Calculated properties

At the r2SCAN level, La2Co2NiPtAs4 [C222] (remark: doubtful) shows a ΔE_f of -0.85 eV per atom.
At the PBEsol level, potassium sodium tantalum oxide (KNaTa2O6) [Fm-3m] (-4.5% equibiaxial strain in (001)) shows a computed direct band gap of 2.268 eV.